Crystal, Symmetry, Case, Functional, Remark, Result
Ti2Pd3Ag, P4mm, -, TM, -, density of states N(E) averaged over approximately EF ± 0.4 eV 0.544 states/eV per atom
La12Y3In, P4/mmm, "neutral V(La) defect (site 3 of 5), supercell size: 32 atoms", hybrid DFT (HSE06), "doubtful: the cells may differ in a second way, such as a distortion that only some of them made, so their differences needn't come from the stated change", density of states N(E) averaged over approximately EF ± 0.4 eV 1.036 states/eV per atom
BaSr2Zn, C2/m, -, HSEsol, -, density of states N(E) averaged over approximately EF ± 0.4 eV 0.838 states/eV per atom
Ti2V2AlN3, P63/mmc, "S(N) defect (next to 6 Ti), doped with 16.7% sulfur", DFT-PBEsol, -, density of states N(E) averaged over approximately EF ± 0.4 eV 0.598 states/eV per atom
CoPdAu2In, P3m1, "neutral V(In) defect, supercell size: 30 atoms", r2SCAN+rVV10, -, density of states N(E) averaged over approximately EF ± 0.4 eV 0.456 states/eV per atom; net μ_spin per cell 0.089 Bohr magnetons; max. atomic spin moment ms 2.154 Bohr magnetons
Ca2Ru3CoB4, P-4m2, "Cu substituting for Ru (site 3 of 3), 1 in 12", DFT-PBEsol, -, density of states N(E) averaged over approximately EF ± 0.4 eV 0.462 states/eV per atom
Sc2BiSe, R-3m, -, DFT (r2SCAN), -, density of states N(E) averaged over approximately EF ± 0.4 eV 0.492 states/eV per atom
In4Sn5, I4/mmm, -, DFT (r2SCAN), doubtful, density of states N(E) averaged over approximately EF ± 0.4 eV 0.444 states/eV per atom
Mn6B2Si, Immm, "Ni(Mn) defect (3-fold site), site fraction 1/24", hybrid DFT (HSE06), -, density of states N(E) averaged over approximately EF ± 0.4 eV 0.295 states/eV per atom; spin polarization near the Fermi level -11.34 %; max. atomic spin moment ms 2.993 Bohr magnetons
Mo3VSe8, Pmm2, "neutral v(Se) defect (site 2 of 4), supercell size: 24 atoms", r2SCAN+rVV10, "doubtful: the cells may be in different spin or electronic states, so their differences needn't come from the stated change", density of states N(E) averaged over approximately EF ± 0.4 eV 0.235 states/eV per atom
Ni6In2BiSb, P-6m2, "neutral Sb-on-In antisite, 30-atom cell", DFT (r2SCAN), -, density of states N(E) averaged over approximately EF ± 0.4 eV 0.555 states/eV per atom
Ti2HfIr2CoAlGa, I212121, -, hybrid DFT (HSE06), -, density of states N(E) averaged over approximately EF ± 0.4 eV 0.375 states/eV per atom; enthalpy of mixing ΔH_mix from the P-4m2 end members Ti2HfIr2CoAl2 and Ti2HfIr2CoGa2 -0.541 meV/atom